When the reaction SiH2Cl2(g) → SiH2Cl* + Cl* (dissociative adsorption; SiH2Cl goes to the N rest atom and Cl to the Ga adatom) at an adatom and the nearest rest atom (bare Ga and bare N) on clean GaN(000-1)-(2×2) with Ga adatoms (cell cross-section 1.05 nm² parallel to the surface) is calculated with r2SCAN+rVV10, the Si-N bond length of the newly formed bond in the product is 1.75 Å and the Cl-Ga bond length of the newly formed bond in the product is 2.13 Å. We ran r2SCAN+rVV10 on the reaction Si-H* + SiH2(NEt2)2 → Si-NEt2* + SiH3(NEt2) (ligand's swap with surface hydrogen) on Si(100)-2×1 slab with the dangling bond of every dimer atom saturated by one H (calculated in a cell of 1.18 square nanometers) and found that its length of the newly formed Si–N bond in the product is 1.72 Å.